When the (100) surface of BaMoO4 in P21/m (13.8 Å film) is calculated with HLE17, the electron affinity is 3.51 eV.